DFT results

Task: estimate the r2SCAN+rVV10 result for the etch step (*Si)2(*SiH)SiH + HCl(g) → (*Si)(*SiH)SiHCl + *SiH (HCl breaking the Si-Si back bond; biaxially strained by -2%) on Si(100)-(2×1), with one H on each dimer atom (1.14 nm² cell) (remark: its k-points omit Γ, so the gap may be too wide).
Answer: E$_{HOMO}$ − E$_{vac}$ of the slab before reaction -5.05 eV, pre-reaction lowest unoccupied energy level of the slab with respect to vacuum -3.39 eV, vacuum-referenced energy of the slab's highest occupied state after reaction and desorption of any volatile product -5.28 eV and E$_{LUMO}$ − E$_{vac}$ of the slab (after the step, any gaseous product desorbed) -3.63 eV

Task: estimate the r2SCAN with semicore states result for a Ga atom (bonded to 4 O at 1.81 to 1.92 Å) (the higher in coupling of 2 such) in amorphous In-Ga-Zn-O (In:Ga:Zn = 1:3:6) (defect-free, melt-quenched sample 4) (remark: such values missed their lab check; a learned potential made the glass; the sign means little, as η is near 1).
Answer: quadrupole interaction constant C_Q of the ⁷¹Ga nucleus 20.8 MHz